Simulation summary

With PBEsol+D3(BJ), we obtain for Li$_{5}$SbO$_{5}$ (C2/m) (remark: doubtful: it includes the strain energy of another functional's geometry) a formation energy from the elements of -1.99 eV atom⁻¹.

Calculations on Ti3S4Te2 (P-3m1) with r²SCAN+rVV10 yield an electronic density of states near the Fermi level (within about 0.2 eV) of 0.351 states/eV per atom.

Calculations on Ba6SiGeO2 (I-42m) with HSE12s yield a calculated minimum direct energy gap of 0.266 eV.

With GGA-PBEsol, we obtain for α-Si$_{3}$N$_{4}$ (+5.4% [0001]/[11$\bar{2}$0] shear strain) an E$_{strained}$ − E$_{unstrained}$ of 11.85 meV/atom and a shear stress component of 6.697 GPa.